Computed values

[r2SCAN+rVV10] C22H24CuN6O10 (P-1): other spins edge below the valence band top = 0.13 eV, other spins edge above the conduction band bottom = 0.58 eV
[r2SCAN+U] ZnVAs2O7 (P21/c): other spins edge below the valence band top = 0.63 eV, other spins edge above the conduction band bottom = 0.59 eV
[r2SCAN+U] Ti2OF5 (P3221): other spins edge below the valence band top = 3.76 eV, other spins edge above the conduction band bottom = 0.45 eV
[r2SCAN+U+rVV10] RbCoIrCl6 (C2): other spins edge below the valence band top = 0.02 eV, other spins edge above the conduction band bottom = 0.30 eV